DFT results

At the HSE06 level, C4H6Cl4Cu4N4 (P21/c) shows a calculated least direct gap of 1.32 eV and a calculated band gap with spin-orbit coupling of 1.24 eV.